| Compound | Symmetry | Functional | Mean distance from the Ag site to its 13 nearest neighbours [Å] |
|---|---|---|---|
| Ag₂GaAl₂ | P2/m | r2SCAN | 3.035 |